First-principles data

| Crystal | Space group | Case | Theory | Remark | Result |
|---|---|---|---|---|---|
| AlO3V | R-3 | - | PBEsol+SOC | - | density of states within about 0.2 eV of the Fermi level 0.577 states/eV per atom; largest spin moment on one atom 1.801 μB; largest orbital moment on one atom, in size 0.047 μB |
| Au2Cu3 | I4/mmm | - | HSE06 | - | density of states within about 0.2 eV of the Fermi level 0.229 states/eV per atom |
| AuMg2Ni | Fm-3m | - | MS2 | - | density of states within about 0.2 eV of the Fermi level 0.438 states/eV per atom; mean Fermi velocity 7.901 10⁵ m/s |
| NbRu | P4/nmm | - | r2SCAN | - | density of states within about 0.2 eV of the Fermi level 0.897 states/eV per atom; mean Fermi velocity 3.291 10⁵ m/s; Drude plasma energy (mean over directions) 4.920 eV; Drude plasma energy (in the basal plane) 5.474 eV; Drude plasma energy (along c) 3.564 eV; resistivity times mean free path, ρλ (mean over directions) 9.190 10⁻¹⁶ Ω m² |
| NiSiZn2 | P63/mmc | - | r2SCAN+rVV10 | - | density of states within about 0.2 eV of the Fermi level 0.268 states/eV per atom |
| N2Sc3Sn2Ti | P3m1 | - | optB88-vdW | - | density of states within about 0.2 eV of the Fermi level 0.412 states/eV per atom |
| WPd2Ag | P4/mmm | - | rMS-RPBEl | - | density of states within about 0.2 eV of the Fermi level 0.439 states/eV per atom; mean Fermi velocity 5.825 10⁵ m/s |
| 1T-titanium diselenide | P-3m1 | [1-100], [0001] shear strain component = +1.5% | r2SCAN+D3(BJ) | - | density of states within about 0.2 eV of the Fermi level 0.232 states/eV per atom; mean Fermi velocity 3.271 10⁵ m/s; energy relative to the unstrained cell 0.221 meV/atom; shear stress 0.211 GPa |
| HfLiTi | P4/nmm | - | r2SCAN | - | density of states within about 0.2 eV of the Fermi level 0.841 states/eV per atom |
| MoTi4 | I4/m | - | AM05 | - | density of states within about 0.2 eV of the Fermi level 1.592 states/eV per atom |
| anti-NiAs-type niobium nitride | - | (11-20) in-plane biaxial strain of -0.5% | SCAN | - | density of states within about 0.2 eV of the Fermi level 0.186 states/eV per atom; mean Fermi velocity 4.629 10⁵ m/s; energy relative to the unstrained cell -1.230 meV/atom; mean in-plane stress, positive in tension -3.577 GPa |
| Ti3Pt | Pm-3n | +3% shear strain between [001] and [110] | revTPSS | - | density of states within about 0.2 eV of the Fermi level 1.229 states/eV per atom |
| AgAuHfZr | P4mm | - | optB86b-vdW | - | density of states within about 0.2 eV of the Fermi level 0.528 states/eV per atom; mean Fermi velocity 4.808 10⁵ m/s |
| Ge3SiTa2 | C2 | - | SCAN | - | density of states within about 0.2 eV of the Fermi level 0.289 states/eV per atom |
| AlNSiZr | P63mc | in the unit cell of AlTiSiN | PBEsol+SOC | doubtful: the average over energy may be far from the value at the Fermi level itself, and can even change the other way | density of states within about 0.2 eV of the Fermi level 0.527 states/eV per atom |
| Nb2CuCS2 | P3m1 | - | HSE12s | - | density of states within about 0.2 eV of the Fermi level 0.180 states/eV per atom |
| Al2LaMgZn2 | P-3m1 | - | GAM | doubtful: it relaxed to a cell whose proportions differ from the given one's by over 8% | density of states within about 0.2 eV of the Fermi level 0.531 states/eV per atom |
| AsAuPb | P3m1 | - | HSE12s | - | density of states within about 0.2 eV of the Fermi level 0.162 states/eV per atom |
| MoNbTi4 | P3m1 | - | HISS | - | density of states within about 0.2 eV of the Fermi level 0.911 states/eV per atom |
| Zr2Ti2AsSb | I4mm | - | r2SCAN+SOC | - | density of states within about 0.2 eV of the Fermi level 0.559 states/eV per atom |
| S5SeTaTi2 | P3m1 | P = 6 GPa | HSE06+D3(BJ) | - | density of states within about 0.2 eV of the Fermi level 0.226 states/eV per atom |
| VWS2Te2 | P-6m2 | - | rVV10 | - | density of states within about 0.2 eV of the Fermi level 0.726 states/eV per atom; spin polarisation near the Fermi level -34.70 %; shear modulus (Hill average) 21.95 GPa; Young's modulus (Hill average) 56.47 GPa; elastic constant C11 107.3 GPa; elastic constant C12 49.30 GPa |
| HfZrInGa | P4mm | - | HISS | - | density of states within about 0.2 eV of the Fermi level 0.431 states/eV per atom; mean Fermi velocity 6.178 10⁵ m/s |
| MoNbP3Zr | R3 | in the unit cell of TaNbMoP3 | PBEsol | - | density of states within about 0.2 eV of the Fermi level 0.192 states/eV per atom |